Crystal, Space group, System, Method, Third-order force as a percentage of the second-order force for classical thermal displacements, Percentage share of four-phonon interactions in the scattering of heat-conducting phonons, off-diagonal contribution to lattice thermal conductivity in percent
SnMg4Ge, R-3m, temp. 600 K, r²SCAN, 30, 11, 9
ZnMgLa2S5, Cmc21, temp. 300 K, r²SCAN, 18, 5, 11
SnMgBaSb2, Cmc21, temp. 300 K, r²SCAN+rVV10, 24, 8, 8
Al2InSb3, Cc, temp. 300 K, r²SCAN+rVV10, 18, 14, 1
Er2Mn2O7, Fd-3m, at 300 K, r²SCAN+U, 13, 16, 11
BiGaNi2Zr2, I-42d, temp. 300 K, r²SCAN, 13, 3, 2
Ga4MgO7, C2/c, temp. 300 K, r²SCAN, 16, 17, 7
FeAsP, P21/c, at 300 K, r²SCAN, 11, 3, 0.00
AlYS3, Pnma, temp. 600 K, r²SCAN, 23, 17, 42
BiCoTi, F-43m, temp. 300 K, r²SCAN, 14, 12, 0.00
In2Sr3As4, C2/c, temp. 600 K, r²SCAN+rVV10, 27, 23, 37
LiGa(SeO3)2, I-42d, at 300 K, r²SCAN, 16, 15, 14
IrVGe, F-43m, temp. 300 K, r²SCAN, 13, 3, 1
MnCa6O8, Fm-3m, temp. 300 K, r²SCAN+U, 15, 4, 5
Ti2CsCl7, P21/m, temp. 600 K, r²SCAN+U+rVV10, 30, 24, 40
defect chalcopyrite Al2CdTe4, I-4, temp. 600 K, r²SCAN+rVV10, 27, 16, 4
Ba2CrWO6, I4/mmm, at 600 K, r²SCAN+U, 23, 18, 17
AlGaZnTe4, I-4, temp. 300 K, r²SCAN+rVV10, 18, 8, 1
PdGd2BaO5, P4/mbm, temp. 600 K, r²SCAN, 21, 17, 31
BaY2O4, Cmcm, at 300 K, r²SCAN, 15, 6, 5
IrAsS4, C2/m, temp. 300 K, r²SCAN+rVV10, 13, 4, 0.00
Bi3Se4, R-3m, at 300 K, r²SCAN+rVV10, 26, 8, 19
BiS2, C2/m, at 300 K, r²SCAN+rVV10, 19, 12, 12
PdF2-type cobalt(II) fluoride, -, temp. 300 K, r²SCAN+U, 20, 7, 9